First-principles data

Compound	Functional	Remark	Zr-Cl separation at the saddle point for the dissociating bond [angstrom]	TS Cl···Si distance (bond formation) [angstrom]	Bader charge on the adsorbate in the transition state (net) [e]	ZPE difference between transition state and initial state [eV]
reaction ZrCl4* + SiH3* → ZrCl3* + SiH3Cl* on Si-terminated ZrSi2(021) (axes c < a < b)	rev-vdW-DF2	the saddle has no imaginary mode on a rigid slab	3.51	3.12	-1.00	-0.04